Relaxed structures from a DFT study of these cases:
- an N vacancy with added F near the interface of Al2SiO5 on GaN(0001)
- an N vacancy near the interface of Al2SiO5 on GaN(0001)

They can include metastable forms and reference structures, such as a clean host or a free molecule. Learned potentials proposed many of the starting structures, and made any amorphous part.

A periodic cell (Al30FGa75H4N74O76Si15), relaxed in r2SCAN:
275
Lattice="11.4785 0 0 -0.4415 11.47 0 0.5053 -0.5656 23.5528" pbc="T T T"
N 0.503 1.694 0.036
N 11.202 4.778 0.036
N 4.997 6.323 0.018
N 10.392 7.828 0.028
N 1.048 10.064 -0.002
N 3.593 0.921 0.115
N 8.077 5.586 0.109
N 7.27 8.678 0.092
N 9.426 10.888 0.078
Ga 8.456 0.702 0.544
Ga 5.389 1.49 0.602
Ga 7.587 3.748 0.579
Ga 4.538 4.55 0.605
Ga 3.636 7.548 0.634
Ga 5.843 9.875 0.595
Ga 2.83 10.549 0.608
Ga 2.275 2.249 0.674
Ga 10.687 3.001 0.654
Ga 1.466 5.349 0.699
Ga 9.884 6.047 0.65
Ga 6.727 6.897 0.658
Ga 0.749 8.206 0.67
Ga 9.022 9.084 0.705
Ga -0.265 11.366 0.67
N 8.493 0.685 2.518
N 7.62 3.751 2.542
N 5.413 1.457 2.559
N 2.314 2.22 2.606
N 10.702 2.981 2.598
N 4.529 4.514 2.573
N 1.453 5.283 2.642
N 9.846 6.052 2.599
N 6.751 6.827 2.608
N 3.654 7.571 2.611
N 0.59 8.332 2.622
N 8.987 9.102 2.634
N 5.857 9.888 2.566
N 2.776 10.617 2.575
N -0.307 11.384 2.605
Ga 6.736 0.188 3.206
Ga 3.649 0.931 3.21
Ga 0.552 1.704 3.238
Ga 8.927 2.468 3.191
Ga 5.853 3.244 3.193
Ga 2.781 3.999 3.235
Ga 11.155 4.765 3.231
Ga 8.068 5.537 3.204
Ga 4.982 6.296 3.209
Ga 7.189 8.614 3.213
Ga 4.102 9.357 3.221
Ga 1.023 10.115 3.241
Ga 9.391 10.9 3.219
Ga 1.907 7.066 3.272
Ga 10.305 7.827 3.25
N 8.941 2.467 5.146
N 5.853 3.24 5.148
N 6.74 0.184 5.163
N 3.642 0.935 5.17
N 0.557 1.697 5.19
N 2.767 3.99 5.184
N 11.159 4.759 5.176
N 8.067 5.528 5.159
N 4.971 6.293 5.162
N 1.889 7.063 5.213
N 10.288 7.831 5.197
N 7.181 8.602 5.17
N 4.09 9.358 5.178
N 1.006 10.125 5.195
N 9.39 10.893 5.171
Ga 11.593 -0.086 5.834
Ga 8.507 0.69 5.8
Ga 5.407 1.459 5.785
Ga 2.325 2.208 5.823
Ga 10.706 2.975 5.793
Ga 7.619 3.741 5.782
Ga 4.533 4.514 5.798
Ga 1.447 5.271 5.81
Ga 9.836 6.04 5.79
Ga 6.734 6.808 5.782
Ga 3.665 7.571 5.816
Ga 0.574 8.347 5.84
Ga 8.947 9.104 5.803
Ga 5.85 9.868 5.809
Ga 2.77 10.624 5.834
N 5.395 1.462 7.733
N 10.711 2.973 7.743
N 7.617 3.733 7.734
N 4.517 4.511 7.746
N 9.843 6.037 7.733
N 6.721 6.797 7.731
N 11.579 -0.096 7.801
N 8.513 0.685 7.75
N 2.316 2.202 7.789
N 1.446 5.272 7.756
N 3.661 7.565 7.76
N 0.582 8.359 7.793
N 8.945 9.092 7.758
N 5.838 9.865 7.763
N 2.761 10.617 7.797
Ga 6.73 0.196 8.344
Ga 8.064 5.534 8.321
Ga 3.655 0.924 8.413
Ga 0.536 1.695 8.398
Ga 8.95 2.471 8.378
Ga 5.838 3.245 8.369
Ga 2.763 4.001 8.396
Ga 11.161 4.755 8.361
Ga 4.961 6.283 8.409
Ga 1.903 7.056 8.393
Ga 10.288 7.822 8.37
Ga 7.169 8.578 8.37
Ga 4.078 9.329 8.442
Ga 9.36 10.864 8.428
Ga 1.004 10.14 8.475
N 8.079 5.546 10.248
N 6.721 0.22 10.267
N 8.958 2.485 10.339
N 5.829 3.258 10.314
N 11.168 4.745 10.312
N 1.907 7.048 10.324
N 10.319 7.806 10.309
N 7.151 8.561 10.308
N 3.653 0.918 10.378
N 0.514 1.686 10.363
N 2.746 3.998 10.365
N 4.948 6.259 10.364
N 4.067 9.299 10.402
N 9.311 10.845 10.408
N 0.991 10.171 10.486
Ga 5.419 1.459 10.936
Ga 2.299 2.197 10.886
Ga 7.609 3.789 10.861
Ga 1.434 5.293 10.943
Ga 9.836 6.034 10.86
Ga 6.723 6.775 10.905
Ga 0.596 8.322 10.934
Ga 5.852 9.877 10.887
Ga 11.492 -0.076 11.033
Ga 8.444 0.71 10.958
Ga 10.707 2.995 10.977
Ga 4.511 4.503 11.028
Ga 8.916 9.007 11.011
Ga 3.647 7.514 11.117
Ga 2.82 10.605 11.124
H 9.01 8.601 12.48
O 5.975 10.328 12.6
O 7.581 3.824 12.709
O 9.78 5.651 12.705
O 6.822 6.404 12.693
O 1.017 8.22 12.736
O 8.339 1.081 12.827
O 5.472 1.796 12.8
O 2.256 2.045 12.755
O 1.154 5.461 12.834
O 11.082 0.349 12.875
O 11.113 3.132 12.889
O 4.18 4.148 12.883
O 3.573 7.055 12.897
O 3.288 10.619 12.906
Al 7.118 2.26 13.429
Al 0.618 1.735 13.5
Al 11.13 4.811 13.476
Al 8.177 5.435 13.508
Al 3.889 2.228 13.572
Al 9.506 0.163 13.847
Al 2.131 6.648 13.754
O 8.135 10.081 13.972
Si 6.45 10.077 14.078
Si 0.572 8.841 14.165
Al 6.355 7.056 14.307
Si 4.284 4.765 14.41
O 10.505 8.921 14.41
Si 2.873 10.853 14.427
O 1.363 10.206 14.486
O 8.139 7.055 14.604
O 5.936 8.663 14.639
O 3.506 0.963 14.771
Al 8.855 8.644 14.816
O 8.669 4.526 14.93
O 5.527 5.627 14.85
O 2.872 5.395 15.014
O 1.136 7.526 15.035
O 6.489 -0.267 15.131
O 7.073 2.483 15.097
O 4.149 3.243 15.088
O 0.802 1.58 15.15
O 11.141 5.22 15.247
O 9.673 0.76 15.415
O 3.57 10.287 15.85
Si 9.718 4.75 16.055
Al 0.079 6.736 16.38
O 8.679 9.24 16.393
Al 3.812 2.207 16.574
Si 6.681 2.479 16.603
Al 5.225 11 16.642
Al 1.112 0.971 16.674
O 5.401 1.435 16.848
Al 2.505 4.735 16.756
O 9.961 3.359 16.896
Al 9.464 1.249 16.993
O 1.405 3.394 16.951
O 9.743 6.091 17.019
O 0.784 10.676 16.953
O 1.534 6.143 17.216
O 11.201 8.162 17.32
O 2.755 1.015 17.352
O 6.434 3.85 17.36
Al 2.672 10.655 17.413
O 7.805 1.657 17.523
O 4.131 6.935 17.498
O 3.829 3.803 17.591
O 6.85 6.892 17.68
O 6.536 10.078 17.69
Al 11.461 3.207 17.84
Si 8.15 9.68 17.797
O 11.217 1.369 17.931
Si 0.405 9.429 17.947
Al 2.552 7.321 18.108
O 2.037 9.033 18.143
O 9.35 -0.293 18.198
O 4.234 10.769 18.208
Al 8.501 6.778 18.288
Si 5.454 7.03 18.45
Al 5.278 4.054 18.698
O 8.515 8.499 18.841
O 11.218 10.127 19.213
Al 10.716 0.072 19.275
Al 7.392 1.722 19.307
O 11.145 4.032 19.302
Al 5.49 10.126 19.251
O 8.754 5.384 19.408
O 5.148 8.36 19.393
O 5.417 5.697 19.455
O 2.278 6.585 19.63
O 8.926 2.596 19.665
O 6.042 2.75 19.722
O 7.04 0.055 19.794
Si 9.611 4.128 19.847
O 3.605 4.261 20.424
Si 3.076 5.766 20.668
O 10.698 0.924 20.878
O 11.254 5.883 21.216
O 2.993 9.064 21.216
O 5.368 10.156 21.163
O 1.703 -0.388 21.322
O 1.419 2.742 21.342
O 9.387 7.64 21.349
O 6.409 7.525 21.423
O 0.413 8.494 21.353
O 8.023 10.097 21.377
Si 7.168 -0.401 21.499
O 7.508 1.587 21.47
Al 9.343 2.034 21.545
O 9.963 3.731 21.452
O 6.558 4.32 21.528
O 4.107 6.641 21.526
Al 4.657 8.488 21.489
O 4.621 2.092 21.61
Si 6.135 2.746 21.604
Al 5.782 5.88 21.579
Al 0.864 1.06 21.728
Al 3.192 3.091 21.683
Al 11.728 4.271 21.689
Al 7.908 8.362 21.748
F 1.986 5.309 21.84
Si 10.869 7.31 21.792
Si 1.589 9.544 21.758
H 4.125 0.402 22.648
H 8.585 5.024 22.643
H 9.9 10.264 22.61
N 7.158 -0.335 23.369
N 9.453 1.909 23.45
N 6.324 2.682 23.494
N 3.237 3.483 23.546
N 4.624 8.717 23.498

A periodic cell (Al30FGa75H4N74O76Si15, charge +1, net moment 1 μB), relaxed in r2SCAN:
275
Lattice="11.4785 0 0 -0.4415 11.47 0 0.5053 -0.5656 23.5528" pbc="T T T"
N 3.582 0.908 0.034
N 10.287 7.832 0.029
N 7.212 8.613 0.05
N 0.99 10.126 0.023
N 0.465 1.676 0.057
N 2.692 3.961 0.093
N 8.081 5.55 0.082
N 9.377 10.867 0.072
Ga 8.45 0.72 0.508
Ga 5.376 1.497 0.514
Ga 10.676 3.014 0.641
Ga 7.565 3.728 0.552
Ga 4.505 4.51 0.599
Ga 9.88 6.004 0.62
Ga 6.713 6.821 0.626
Ga 5.833 9.849 0.574
Ga 2.805 10.545 0.611
Ga 2.243 2.174 0.694
Ga 3.779 7.536 0.698
Ga 0.456 8.443 0.745
Ga 8.918 9.078 0.709
Ga -0.343 11.398 0.711
Ga 1.419 5.193 0.773
N 8.472 0.678 2.485
N 5.394 1.44 2.489
N 7.598 3.734 2.518
N 5.841 9.878 2.536
N 2.294 2.183 2.617
N 10.687 2.977 2.588
N 4.509 4.494 2.566
N 9.83 6.032 2.576
N 6.724 6.802 2.583
N 3.646 7.56 2.624
N 0.559 8.329 2.629
N 8.95 9.089 2.628
N 2.756 10.608 2.566
N -0.343 11.371 2.629
N 1.424 5.255 2.682
Ga 6.717 0.184 3.182
Ga 3.646 0.919 3.212
Ga 8.909 2.458 3.181
Ga 5.838 3.22 3.177
Ga 2.772 3.965 3.25
Ga 8.047 5.516 3.192
Ga 4.974 6.26 3.228
Ga 7.155 8.588 3.213
Ga 4.088 9.361 3.23
Ga 9.351 10.889 3.23
Ga 0.526 1.698 3.258
Ga 11.117 4.749 3.262
Ga 1.889 7.045 3.26
Ga 10.252 7.801 3.266
Ga 1.008 10.13 3.272
N 6.724 0.175 5.138
N 8.928 2.456 5.133
N 5.839 3.223 5.131
N 8.052 5.518 5.145
N 3.634 0.923 5.164
N 0.54 1.688 5.199
N 2.754 3.975 5.188
N 11.139 4.75 5.19
N 4.956 6.278 5.165
N 1.872 7.057 5.196
N 10.269 7.822 5.196
N 7.16 8.588 5.161
N 4.076 9.35 5.173
N 0.992 10.117 5.203
N 9.368 10.882 5.171
Ga 11.572 -0.094 5.847
Ga 8.487 0.683 5.803
Ga 5.397 1.448 5.79
Ga 2.312 2.195 5.834
Ga 10.687 2.964 5.809
Ga 7.603 3.729 5.778
Ga 4.521 4.496 5.805
Ga 1.435 5.262 5.814
Ga 9.815 6.029 5.803
Ga 6.72 6.795 5.79
Ga 3.649 7.561 5.819
Ga 0.559 8.336 5.848
Ga 8.926 9.096 5.812
Ga 5.839 9.862 5.81
Ga 2.759 10.617 5.847
N 8.502 0.68 7.748
N 5.388 1.455 7.732
N 7.607 3.727 7.727
N 4.51 4.503 7.745
N 9.833 6.033 7.736
N 6.712 6.792 7.731
N 11.569 -0.102 7.804
N 2.308 2.194 7.793
N 10.7 2.968 7.75
N 1.439 5.268 7.754
N 3.651 7.558 7.756
N 0.572 8.352 7.793
N 8.934 9.088 7.758
N 5.832 9.862 7.756
N 2.752 10.61 7.8
Ga 8.055 5.526 8.326
Ga 6.722 0.191 8.356
Ga 3.648 0.918 8.423
Ga 0.526 1.689 8.41
Ga 8.939 2.466 8.387
Ga 5.83 3.239 8.376
Ga 2.756 3.997 8.405
Ga 11.155 4.752 8.371
Ga 4.952 6.276 8.415
Ga 1.895 7.051 8.402
Ga 10.277 7.819 8.379
Ga 7.161 8.574 8.378
Ga 4.075 9.322 8.443
Ga 9.351 10.861 8.439
Ga 0.994 10.134 8.486
N 8.077 5.542 10.248
N 6.717 0.219 10.275
N 8.952 2.482 10.343
N 5.823 3.256 10.318
N 11.17 4.748 10.317
N 1.904 7.048 10.329
N 10.312 7.807 10.312
N 7.15 8.562 10.312
N 3.647 0.913 10.384
N 0.508 1.686 10.369
N 2.746 3.999 10.369
N 4.946 6.255 10.367
N 4.073 9.295 10.394
N 9.314 10.847 10.415
N 0.986 10.168 10.493
Ga 5.412 1.458 10.947
Ga 2.295 2.199 10.891
Ga 7.604 3.788 10.865
Ga 9.834 6.034 10.866
Ga 6.723 6.773 10.904
Ga 0.588 8.318 10.944
Ga 5.85 9.876 10.904
Ga 8.445 0.704 10.971
Ga 10.702 2.999 10.984
Ga 4.508 4.502 11.043
Ga 1.437 5.294 10.962
Ga 8.914 9.009 11.022
Ga 11.492 -0.072 11.057
Ga 3.646 7.517 11.12
Ga 2.821 10.595 11.121
H 9.023 8.631 12.497
O 6.028 10.333 12.611
O 7.579 3.827 12.711
O 9.792 5.664 12.709
O 6.845 6.407 12.69
O 0.988 8.198 12.746
O 8.361 1.079 12.835
O 5.469 1.806 12.806
O 2.252 2.075 12.753
O 11.1 0.365 12.907
O 11.11 3.152 12.884
O 4.18 4.157 12.907
O 1.185 5.457 12.858
O 3.585 7.073 12.899
O 3.331 10.526 12.886
Al 7.127 2.253 13.414
Al 0.625 1.773 13.511
Al 11.145 4.827 13.486
Al 8.192 5.428 13.517
Al 3.882 2.244 13.595
Al 2.16 6.654 13.781
Al 9.521 0.181 13.887
O 8.16 10.091 14.014
Si 6.474 10.078 14.099
Si 0.577 8.838 14.173
Al 6.368 7.056 14.294
Si 4.302 4.772 14.433
O 1.365 10.217 14.439
Si 2.891 10.832 14.389
O 10.518 8.895 14.471
O 8.145 7.044 14.621
O 5.954 8.66 14.648
O 3.479 0.934 14.702
Al 8.86 8.637 14.848
O 8.725 4.491 14.911
O 5.57 5.613 14.854
O 7.152 2.398 15.084
O 4.135 3.256 15.124
O 2.944 5.477 15.068
O 1.174 7.55 15.062
O 6.508 -0.27 15.154
O 0.795 1.735 15.178
O 11.173 5.253 15.254
O 9.735 0.759 15.465
O 3.583 10.296 15.836
Si 9.754 4.766 16.045
Al 0.086 6.768 16.39
O 8.651 9.229 16.426
Al 1.091 0.912 16.601
Si 6.716 2.442 16.575
Al 5.214 11.066 16.645
Al 3.738 2.332 16.683
O 5.367 1.498 16.839
O 10.075 3.394 16.904
Al 2.716 4.958 16.891
O 0.762 10.652 16.863
Al 9.506 1.349 17.015
O 1.658 3.517 16.986
O 9.717 6.127 16.976
O 6.598 3.889 17.224
O 2.724 1.016 17.321
O 1.489 6.188 17.308
O 11.192 8.177 17.36
Al 2.677 10.684 17.373
O 7.803 1.618 17.541
O 3.963 6.651 17.599
O 3.975 3.853 17.701
O 6.749 6.796 17.737
Al 11.652 3.262 17.779
Si 8.161 9.7 17.833
O 6.545 10.122 17.751
O 11.293 1.408 17.909
Si 0.408 9.463 17.923
O 2.053 9.099 18.108
O 9.373 -0.281 18.239
Al 8.459 6.753 18.242
Al 2.463 7.376 18.212
O 4.23 10.815 18.206
Si 5.344 6.917 18.489
Al 5.522 4.072 18.572
O 8.462 8.461 18.843
Al 5.449 10.074 19.217
O 11.278 10.199 19.194
Al 10.759 0.137 19.256
O 11.292 4.076 19.273
O 8.814 5.33 19.303
O 4.989 8.309 19.283
Al 7.512 1.723 19.38
O 9.121 2.554 19.509
O 5.362 5.589 19.523
O 6.175 2.82 19.642
Si 9.714 4.102 19.73
O 2.038 6.962 19.795
O 7.06 0.069 19.943
O 10.677 0.892 20.907
O 5.33 10.038 21.104
Si 2.476 6.366 21.153
O 1.74 -0.369 21.317
O 1.397 2.592 21.316
O 2.293 4.768 21.281
O 11.57 5.981 21.279
O 9.333 7.353 21.316
O 2.915 9.035 21.291
O 7.613 1.92 21.364
O 4.579 2.66 21.42
O 10.052 3.798 21.36
O 6.323 7.506 21.359
O 0.214 8.642 21.418
O 8.018 9.893 21.355
Al 9.399 2.115 21.531
Si 6.219 2.932 21.51
Al 0.404 4.252 21.516
O 6.703 4.471 21.5
Al 5.679 5.868 21.464
O 4.038 6.659 21.463
Al 4.596 8.44 21.512
Si 6.728 10.835 21.483
Al 7.889 8.178 21.699
Al 0.824 1.001 21.75
Al 3.016 3.237 21.796
Si 10.841 7.304 21.793
Si 1.508 9.575 21.776
H 4.035 0.34 22.566
H 8.56 4.994 22.614
F 1.957 6.928 22.623
H 9.884 10.232 22.605
N 7.157 -0.343 23.273
N 9.457 1.925 23.434
N 6.3 2.693 23.425
N 11.724 4.208 23.507
N 5.475 5.707 23.519
N 4.594 8.702 23.503

A periodic cell (Al30FGa75H4N74O76Si15, charge +2), relaxed in r2SCAN:
275
Lattice="11.4785 0 0 -0.4415 11.47 0 0.5053 -0.5656 23.5528" pbc="T T T"
N 3.578 0.911 0.024
N 2.664 3.968 0.039
N 7.217 8.566 0.016
N 1 10.124 0.032
N 0.442 1.669 0.074
N 8.049 5.543 0.084
N 10.319 7.83 0.066
N 9.37 10.855 0.071
F 1.8 7.062 0.282
Ga 8.448 0.717 0.509
Ga 5.376 1.49 0.504
Ga 5.849 9.837 0.539
Ga 10.639 3.005 0.638
Ga 7.53 3.723 0.559
Ga 4.473 4.506 0.605
Ga 9.847 5.993 0.632
Ga 6.677 6.799 0.621
Ga 2.817 10.56 0.62
Ga 2.238 2.165 0.682
Ga 3.827 7.601 0.69
Ga 8.895 9.072 0.716
Ga -0.356 11.392 0.732
Ga 1.34 5.067 0.774
Ga 0.458 8.476 0.808
N 8.467 0.679 2.478
N 5.389 1.436 2.477
N 7.582 3.733 2.515
N 5.836 9.87 2.507
N 2.284 2.19 2.602
N 10.675 2.987 2.578
N 4.488 4.494 2.561
N 1.41 5.269 2.642
N 9.816 6.035 2.573
N 6.702 6.798 2.573
N 3.623 7.566 2.591
N 8.936 9.086 2.625
N 2.749 10.611 2.565
N -0.351 11.37 2.637
N 0.546 8.342 2.664
Ga 6.71 0.177 3.173
Ga 3.641 0.925 3.21
Ga 8.896 2.46 3.182
Ga 5.823 3.217 3.175
Ga 8.027 5.515 3.193
Ga 4.95 6.264 3.225
Ga 7.14 8.583 3.211
Ga 4.084 9.361 3.227
Ga 9.34 10.887 3.237
Ga 0.516 1.703 3.254
Ga 2.755 3.97 3.252
Ga 11.104 4.755 3.268
Ga 1.879 7.053 3.267
Ga 10.238 7.806 3.278
Ga 1.004 10.14 3.295
N 6.718 0.172 5.127
N 8.921 2.457 5.127
N 5.829 3.224 5.122
N 8.042 5.52 5.139
N 3.628 0.926 5.157
N 0.533 1.692 5.19
N 2.741 3.979 5.18
N 11.133 4.753 5.185
N 4.944 6.281 5.157
N 1.867 7.056 5.191
N 10.259 7.822 5.199
N 7.152 8.587 5.154
N 4.071 9.35 5.163
N 0.989 10.123 5.214
N 9.362 10.881 5.17
Ga 11.565 -0.09 5.849
Ga 8.479 0.683 5.8
Ga 5.393 1.447 5.785
Ga 2.305 2.195 5.831
Ga 10.68 2.965 5.807
Ga 7.595 3.729 5.774
Ga 4.513 4.498 5.8
Ga 1.427 5.264 5.82
Ga 9.805 6.03 5.805
Ga 6.71 6.796 5.788
Ga 3.643 7.566 5.822
Ga 0.552 8.338 5.85
Ga 8.915 9.097 5.815
Ga 5.833 9.862 5.811
Ga 2.76 10.62 5.85
N 8.5 0.68 7.742
N 5.389 1.455 7.723
N 10.697 2.967 7.744
N 7.605 3.727 7.718
N 4.506 4.504 7.737
N 9.828 6.032 7.731
N 6.708 6.794 7.726
N 11.567 -0.1 7.8
N 2.306 2.194 7.785
N 1.435 5.271 7.752
N 3.647 7.564 7.755
N 0.57 8.354 7.789
N 8.93 9.088 7.756
N 5.828 9.86 7.756
N 2.756 10.611 7.799
Ga 8.05 5.524 8.322
Ga 6.722 0.189 8.351
Ga 3.651 0.921 8.418
Ga 0.525 1.69 8.407
Ga 8.936 2.466 8.383
Ga 5.83 3.239 8.367
Ga 2.752 3.997 8.397
Ga 11.149 4.751 8.367
Ga 4.947 6.278 8.406
Ga 1.891 7.054 8.402
Ga 10.275 7.818 8.374
Ga 7.158 8.574 8.381
Ga 9.35 10.861 8.434
Ga 4.073 9.324 8.456
Ga 0.996 10.137 8.479
N 8.075 5.538 10.241
N 6.725 0.213 10.269
N 8.953 2.481 10.339
N 5.828 3.257 10.307
N 11.165 4.745 10.308
N 1.903 7.05 10.328
N 10.314 7.804 10.303
N 7.153 8.562 10.316
N 3.659 0.919 10.376
N 0.514 1.686 10.364
N 2.742 3.999 10.357
N 4.943 6.26 10.354
N 4.073 9.298 10.415
N 9.321 10.844 10.406
N 0.995 10.172 10.48
Ga 5.429 1.458 10.935
Ga 2.302 2.198 10.881
Ga 7.606 3.786 10.866
Ga 1.43 5.294 10.945
Ga 9.832 6.032 10.855
Ga 6.722 6.77 10.893
Ga 0.588 8.325 10.937
Ga 5.857 9.877 10.913
Ga 11.5 -0.075 11.042
Ga 8.454 0.7 10.962
Ga 10.704 2.995 10.979
Ga 4.509 4.504 11.014
Ga 8.922 9.007 11.017
Ga 3.644 7.51 11.121
Ga 2.821 10.608 11.126
H 9.064 8.637 12.492
O 6.047 10.349 12.619
O 2.286 2.045 12.747
O 7.593 3.815 12.717
O 9.781 5.655 12.694
O 6.829 6.388 12.676
O 1.001 8.255 12.732
O 8.393 1.06 12.83
O 5.517 1.792 12.8
O 1.159 5.469 12.835
O 11.128 0.342 12.896
O 11.125 3.14 12.881
O 4.191 4.152 12.867
O 3.589 7.044 12.902
O 3.311 10.648 12.904
Al 7.171 2.238 13.426
Al 0.647 1.756 13.5
Al 3.926 2.239 13.542
Al 11.129 4.821 13.473
Al 8.187 5.427 13.508
Al 2.167 6.61 13.773
Al 9.555 0.154 13.864
O 8.199 10.058 14.016
Si 6.51 10.065 14.096
Si 0.619 8.846 14.182
Al 6.357 7.062 14.269
Si 4.32 4.761 14.396
Si 2.904 10.877 14.428
O 10.562 8.83 14.531
O 1.401 10.214 14.517
O 8.134 7.043 14.593
O 5.946 8.661 14.631
O 3.552 0.993 14.773
O 5.537 5.648 14.849
O 8.718 4.526 14.926
Al 8.885 8.606 14.854
O 2.885 5.33 15.019
O 1.244 7.547 15.043
O 7.278 2.362 15.102
O 4.277 3.235 15.053
O 6.593 -0.3 15.186
O 0.853 1.694 15.153
O 11.157 5.294 15.232
O 9.765 0.705 15.454
O 3.631 10.337 15.849
Si 9.739 4.846 16.056
Al 0.088 6.811 16.332
Al 3.951 2.193 16.501
O 8.621 9.128 16.456
Si 6.838 2.429 16.591
Al 1.198 1.205 16.719
Al 5.273 11.006 16.655
O 5.522 1.435 16.837
Al 2.512 4.71 16.769
Al 9.503 1.065 17.049
O 10 3.581 17.035
O 9.713 6.237 16.951
O 0.802 10.858 16.968
O 1.427 3.331 17.081
O 6.584 3.864 17.227
O 1.494 6.104 17.2
O 2.864 1.098 17.348
O 11.285 8.248 17.292
Al 2.709 10.758 17.379
O 3.902 3.798 17.541
O 4.061 6.863 17.462
O 7.9 1.62 17.607
O 6.746 6.806 17.814
O 6.563 10.064 17.8
Al 11.45 3.283 17.945
Si 0.466 9.546 17.887
Si 8.164 9.611 17.867
O 11.186 1.43 17.993
Al 2.492 7.389 17.976
O 2.097 9.135 18.015
O 9.407 -0.386 18.245
Al 8.457 6.767 18.223
O 4.269 10.818 18.218
Al 5.417 4.062 18.508
Si 5.309 6.954 18.496
O 8.502 8.423 18.913
Al 5.449 10.069 19.248
O 11.313 10.172 19.217
Al 10.77 0.088 19.298
O 8.789 5.397 19.328
Al 7.491 1.758 19.424
O 4.983 8.308 19.398
O 11.282 4.18 19.452
O 5.182 5.582 19.489
O 9.103 2.635 19.612
O 6.108 2.82 19.61
O 2.091 6.943 19.562
Si 9.648 4.182 19.817
O 7.139 0.062 19.984
O 10.631 0.885 20.928
Si 2.309 6.268 20.924
O 2.311 4.653 21.059
O 5.303 10.054 21.117
O 1.763 -0.331 21.334
O 1.346 2.553 21.323
O 2.842 8.984 21.273
O 7.989 9.758 21.35
O 7.574 1.981 21.367
O 4.544 2.522 21.422
O 10.018 3.92 21.44
O 9.442 7.205 21.351
O 6.262 7.425 21.382
Al 4.539 8.427 21.447
Al 9.363 2.167 21.541
Si 6.154 2.916 21.506
Al 0.429 4.204 21.456
O 6.557 4.473 21.48
Al 5.506 5.842 21.482
O 0.613 6.205 21.5
O 0.157 8.751 21.453
Si 6.747 10.765 21.49
O 3.783 6.649 21.561
Al 3 3.17 21.741
Al 7.902 8.032 21.656
Al 0.773 0.98 21.782
Si 1.502 9.618 21.797
Si 10.931 7.374 21.877
H 4.041 0.348 22.556
H 8.542 4.99 22.618
H 9.877 10.216 22.604
N 7.178 -0.354 23.258
N 9.43 1.93 23.428
N 6.265 2.696 23.427
N 11.686 4.204 23.462
N 5.417 5.705 23.52
N 4.593 8.73 23.465
